Simulation summary

CuGaSi2N4 (#82) was studied in r2SCANh, where its net spin moment equals 0.00 Bohr magnetons per atom.
Within r2SCAN+rVV10, CsMn2AsPo (#12) is found to have a theoretical VBM–CBM gap of 1.27 eV.